Calculated properties

According to r²SCAN, orthorhombic La₃Pt₅Al₆ (Pmmn) has a formation energy from the elements of -1.10 eV atom⁻¹. At the r2SCAN+rVV10 level, triclinic Er₆NiI₁₀ (P-1) shows a Bader partial charge averaged over Er sites of 1.63 e, a Bader partial charge averaged over Ni sites of -2.81 e and a Bader partial charge averaged over I sites of -0.70 e. According to r²SCAN, Tl3Pu2TiS6 (C2/m) has a μ_0M of 0.42 T. At the r2SCAN+rVV10 level, monoclinic BaAu₂GeSe₂S₂ (C2) shows an electron DOS effective mass of 0.38 mₑ, a 300 K effective density of conduction-band states N_C of 6e+18 per cm³, an energy separation to the next conduction band of 1.46 eV, an effective mass of a hole (m*_h) of 0.53 mₑ, a DOS effective mass m*_DOS (holes) of 0.67 mₑ and an effective density of states for holes at T = 300 K of 1.4e+19 per cm³. At the r2SCAN shifted to the HSE06 gap level, monoclinic Na₂CeNpS₄ (P2/m) shows a n(589 nm, E ⊥ ab) of 2.19, a refractive index at 589 nm for light polarized at 23° to b of 2.54 and a refractive index at 589 nm in a direction 23° from the a axis of 2.64. According to r²SCAN, tetragonal Zr₂TiAuO (P4/mmm) has a real relative permittivity (n² − k²) at 633 nm of -2.0 and an imaginary part of the relative permittivity at 633 nm of 21. According to r2SCAN+rVV10, monoclinic K₂ScUSe₄ (P2/m) has a U-projected spin moment magnitude from a calculation with spin-orbit coupling of 2.41 μ_B. According to r2SCAN+U+rVV10, monoclinic Tl₂In₂CrCl₆ (C2/m) has a nearest-neighbour bond length d(Cr–Cl) of 2.41 Å, a nearest-neighbour bond length d(In–Cl) of 2.94 Å and a nearest-neighbour bond length d(Tl–Cl) of 3.08 Å. At the r²SCAN level, tetragonal CaNi₂SiP (I4mm) shows a resistivity × MFP, worst axis of 12.5 ×10⁻¹⁶ Ω m². At the r²SCAN level, trigonal Ba₃Bi₂InO₉ (P-3m1) shows a total DOS at the Fermi energy calculated with SOC of 0.06 per eV per atom. According to r²SCAN, Sc6RuPt5 (Cmmm) has a formation energy from the elements of -1.21 eV atom⁻¹. According to r²SCAN, tetragonal Y₅Ir₂Ga (I4/mcm) has a net magnetic moment μ of 0.06 μB per atom. According to r²SCAN, rhombohedral YZn₁₇Al (R3m) has an EFG V_zz (Y) of 1.73 ×10²¹ V/m², a η of the EFG at Y of 0.00, an EFG V_zz (Al) of 0.07 ×10²¹ V/m², a η of the EFG at Al of 0.00, an absolute value of the nuclear quadrupole coupling constant of aluminum of 0.261 MHz and an Al NQR frequency ν_NQR (highest line) of 0.078 MHz. At the r²SCAN level, orthorhombic Ba₂Rh₅Si₄ (Fmmm) shows a bulk elastic modulus of 117 GPa. According to r²SCAN, triclinic Ag₂Se₂O₇ (P-1) has a computed direct-gap volume deformation potential a_V of 0.75 eV and a bulk modulus of 32.0 GPa. At the r²SCAN level, cubic trisodium oxybromide (Pm-3m) shows an electron effective mass of 0.34 mₑ.